Simulation summary

r²SCAN+D3(BJ) run on ordered Pd5SnTe1.5Se0.5 (space group Amm2) finished: mean separation ⟨d⟩ between selenium and its 4 closest neighbors = 2.503 Å
DFT-PBEsol run on ordered Mg0.5Hg0.25Zn0.25Se0.75S0.25 (space group Cm) finished: mean separation ⟨d⟩ between selenium and its 4 closest neighbors = 2.557 Å, mean separation ⟨d⟩ between sulfur and its 4 closest neighbors = 2.454 Å
DFT (r2SCAN) run on ordered PdBiTe0.5Se0.5 (space group P21) finished: mean separation ⟨d⟩ between selenium and its 4 closest neighbors = 2.722 Å, mean separation ⟨d⟩ between tellurium and its 4 closest neighbors = 2.780 Å
DFT (r2SCAN) run on ordered Mg0.2Hg0.8Se0.6S0.2Te0.2 (space group C2221) finished: mean separation ⟨d⟩ between selenium and its 4 closest neighbors = 2.672 Å
hybrid DFT (HSE06) run on Zn3Hg3SeS3Te2 (space group Cm) finished: mean separation ⟨d⟩ between selenium and its 4 closest neighbors = 2.625 Å, mean separation ⟨d⟩ between sulfur and its 4 closest neighbors = 2.512 Å
DFT (r2SCAN) run on Bi2Ca2Te3SeBr2 (space group Cm) finished: mean separation ⟨d⟩ between selenium and its 4 closest neighbors = 2.977 Å, mean separation ⟨d⟩ between tellurium and its 4 closest neighbors = 3.121 Å
DFT (r2SCAN) run on AgCu2AsSe2S2 (space group Fmm2) finished: mean separation ⟨d⟩ between selenium and its 4 closest neighbors = 2.462 Å
DFT-PBEsol run on Ba4Cu4Co2O4Se3S (space group Amm2) finished: mean separation ⟨d⟩ between selenium and its 4 closest neighbors = 2.466 Å
DFT (r2SCAN) run on ordered HgSe0.125S0.375Te0.5 (space group C2) finished: mean separation ⟨d⟩ between selenium and its 4 closest neighbors = 2.688 Å, mean separation ⟨d⟩ between sulfur and its 4 closest neighbors = 2.597 Å
DFT (r2SCAN) run on ordered Mg0.5Cd0.5S0.5Te0.25Se0.25 (space group Pm) finished: mean separation ⟨d⟩ between selenium and its 4 closest neighbors = 2.638 Å, mean separation ⟨d⟩ between tellurium and its 4 closest neighbors = 2.771 Å
DFT (r2SCAN) run on Sn2SbTe3Se (space group C2) finished: mean separation ⟨d⟩ between selenium and its 4 closest neighbors = 2.995 Å, mean separation ⟨d⟩ between tellurium and its 4 closest neighbors = 3.065 Å
hybrid DFT (HSE06) run on Zn3Hg3Se3STe2 (space group Cm) finished: mean separation ⟨d⟩ between selenium and its 4 closest neighbors = 2.620 Å, mean separation ⟨d⟩ between sulfur and its 4 closest neighbors = 2.492 Å